| Formula | Symmetry | Case | Method | Remark | Result |
|---|---|---|---|---|---|
| PtRh<sub>2</sub>Mo<sub>3</sub> | P4/mmm | - | r2SCAN+SOC | - | mean density of states in a window of roughly ±0.2 eV centred on E<sub>F</sub> 0.558 states/eV per atom |
| NiFeTiSi<sub>2</sub> | I-4m2 | - | LDA | - | mean density of states in a window of roughly ±0.2 eV centred on E<sub>F</sub> 0.674 states/eV per atom |
| TaVSn | Imma | - | HSE06 | - | mean density of states in a window of roughly ±0.2 eV centred on E<sub>F</sub> 0.352 states/eV per atom |
| GaCuPdTi | F-43m | - | GGA-PBEsol | - | mean density of states in a window of roughly ±0.2 eV centred on E<sub>F</sub> 0.458 states/eV per atom; average v<sub>F</sub> 3.347 10⁵ m/s; modulus of rigidity (Hill average) 30.29 GPa; E<sub>Hill</sub> 85.60 GPa; elastic tensor component C<sub>11</sub> 168.6 GPa; elastic tensor component C<sub>12</sub> 162.5 GPa |
| NiPd<sub>2</sub>IrGe<sub>2</sub> | P-4m2 | - | AM05 | - | mean density of states in a window of roughly ±0.2 eV centred on E<sub>F</sub> 0.373 states/eV per atom |
| AlZnHgSc | F-43m | using the ScAgZnAl cell parameters | r²SCAN | - | mean density of states in a window of roughly ±0.2 eV centred on E<sub>F</sub> 0.262 states/eV per atom; average v<sub>F</sub> 5.036 10⁵ m/s |
| AuV<sub>5</sub> | Cmmm | - | HSE06 | - | mean density of states in a window of roughly ±0.2 eV centred on E<sub>F</sub> 0.562 states/eV per atom |
| MoS<sub>2</sub> (molybdenum disulfide) | R-3m | using the HfS<sub>2</sub> cell parameters | rVV10+SOC | doubtful | mean density of states in a window of roughly ±0.2 eV centred on E<sub>F</sub> 1.258 states/eV per atom; maximum local spin moment 0.731 μ_B; maximum absolute m<sub>orb</sub> over all atomic sites 0.067 μ_B |